Computed values

Within DFT-PBE, hafnium platinum nickel germanide (Hf2PtNiGe2) in P-4m2, tetragonal ((001)-plane biaxial strain: +1%) is found to have a theoretical direct gap Eg,dir of 0.635 eV.

Within GW (G0W0 from PBE), BiInSe2Te in R3m, rhombohedral is found to have a theoretical direct gap Eg,dir of 1.302 eV.